Formula & Space group & Case & Method & Remark & Result \\
\hline
gas-phase reaction NiCl2 + SiH4 → NiHCl + SiH3Cl & - & - & ωB97M(2)//PBE0-D3(BJ) & not checked against measurements; the program warned about an electronic state & ΔH(298 K) of reaction 68.7 kJ mol⁻¹ \\
gaseous SnEtCl2 & - & name: dichloro(ethyl)tin & binary-encounter-Bethe (BEB) theory on Hartree-Fock orbitals with an ωB97M-V threshold & not checked against measurements & maximum total electron ionization cross section σ_max 15.4 Å²; electron impact energy at maximum σ_ion 68 eV \\
3-atom Ru cluster on the unpassivated (001) surface of β-Mo2N-type tetragonal W2N & - & lowest-energy isomer identified, without surface reaction & RPBE & the same calculation in r2SCAN+rVV10 missed its lab check; rests on an intact structure that is metastable against reacting with the surface; the surface is metastable, as it has a lower form & energy released per atom when isolated adatoms aggregate into the cluster (positive if exothermic) -0.12 eV; ΔE for detaching one adatom to infinite separation on the surface 0.26 eV; energy per atom relative to the bulk metal 0.98 eV; per-atom atomisation energy of the adsorbed cluster into gas-phase atoms, leaving the clean slab 5.00 eV \\
chlorine at the asymmetric (10 -6 -4 1)/(8 -6 -2 -9) grain boundary with 70° misorientation in hexagonal close-packed ruthenium & - & putative ground state, 1.99 solutes/nm² & r2SCAN + Landauer transport & this method missed its lab check on pure metals' clean boundaries; the solute changed the boundary's structure & solute-induced increase in specific grain boundary resistance 0.146 fΩ m²; areal resistance 0.906 fΩ m²; average electron reflection coefficient, incident from the (10 -6 -4 1) grain 56.2 %; average electron reflection coefficient, incident from the (8 -6 -2 -9) grain 61.5 %; Landauer conductance per unit cross-sectional area 0.6496 ×10¹⁵ S/m² \\
BaTiO3 (perovskite, 8 f.u. cell, 2 Zr in place of Ti) & - & monoclinic Cm, one special quasirandom structure, stress-free, pseudocubic axes a ≤ b ≤ c & r2SCAN+rVV10 & not checked against measurements & lattice parameter a 4.035 Å; cell length b 4.035 Å; c-axis length 4.120 Å; volume per formula unit 67.07 Å³; average cation–anion–cation bond angle between linked octahedra 172.7 degrees; largest deviation of α, β or γ from 90° 0.2 degrees \\
C & Fd-3m, #227 & chlorine at a substitutional site, charge +1, spin 1, about C2v symmetry, nucleus: C with 4 C at 1.48 to 1.56 Å, 1.48 Å from the atom with the most spin, mean of 2 alike & r2SCAN on HSE06 geometries & - & integrated spin magnetization in the atom's Voronoi volume -0.007 electrons \\
thermal ALD of Al3Sc on Al/Sc-terminated Al3Sc(111) from ScCp2Cl, then Al(CH3CH(CH2)CH3)3 & - & doses: 10 Pa for 2 s then 100 Pa for 10 s, with 5 s purges & a mean-field microkinetic model on r2SCAN+rVV10//rev-vdW-DF2 (worse than guessing on published processes) & this model missed its lab check; the model has no sink for the precursor's carbon, so any that stays limits growth; no growth of Al3Sc; that may be false, as this functional puts deposition too far uphill & net growth per cycle of aluminum at a deposition temperature of 100 °C 0.00 atoms/nm²; net growth per cycle of scandium at a deposition temperature of 100 °C 0.00 atoms/nm² \\
polar o-phase (Pca21) HfO2 (100) film with 6 layers of metal ions and vacuum on both sides & - & polar along c, each face carrying 2 NH in place of 2 O per 25 Å² & HSE06 on r2SCAN+rVV10 geometries & this method missed its lab check; sensitive to the arrangement of H; the k-mesh can miss a band edge & ionisation potential from the bulk valence band maximum averaged over the two faces 6.56 eV \\
RuAl & Pm-3m, #221 & unsupported 1.04-nm-thick nanosheet with (100) faces, made, 7-atomic-layer slab, Al termination on both surfaces, ordered F overlayer adsorbed on the upper one at a coverage of 5.6 atoms/nm², 300 K, current ∥ [011] & RPBE on rescaled r2SCAN geometries & not checked against measurements & ballistic conductance per unit width at E − E_F = -0.2 eV 14.2 G₀/nm; ballistic conductance per unit width at E − E_F = -0.1 eV 12.7 G₀/nm; ballistic conductance per unit width at E − E_F = +0.1 eV 9.62 G₀/nm; ballistic conductance per unit width at E − E_F = +0.2 eV 8.65 G₀/nm \\
the gas-phase dissociative ionization e⁻ + InCpCl2 → InCpCl⁺ (rearranged) + Cl + 2 e⁻ & - & - & PBE0-D3(BJ)//ωB97X-D3(BJ) & not checked against measurements & thermochemical threshold at 0 K 10.42 eV \\
CH2CHCH on N/Ti-terminated TiN(100) & - & - & rev-vdW-DF2 & - & shortest C-Ti distance (adsorbate C, surface Ti) 2.12 Å; maximum C-H bond length within the adsorbate 1.11 Å; length of the longest C-C bond within the adsorbed species 1.50 Å \\
surface-bound TiI3 on (210)-oriented TiSi (silicon termination, axial lengths b < c < a) & - & - & detailed balance with unit sticking on rev-vdW-DF2 & this method missed its lab check on binding energies & common logarithm of the desorption rate coefficient k_des in s⁻¹ at 200 °C -21.2; common logarithm of the desorption rate coefficient k_des in s⁻¹ at 300 °C -14.4; common logarithm of the desorption rate coefficient k_des in s⁻¹ at 400 °C -9.6 \\